Computed values

| compound | symmetry | case | theory | mean atomic volume [Å³/atom] |
|---|---|---|---|---|
| Hg₃BeS₄ | #38 | - | r²SCAN | 22.8 |
| Cs₂Cu₂ZrTe₄ | #3 | C222 configuration, 50% heteroatomic pairs | r²SCAN | 34.6 |
| BaTaP₂ | #166 | - | r2SCAN+SOC | 22.4 |
| MoTiCSi | #160 | - | PET-OMat-S (machine-learned potential) | 13.0 |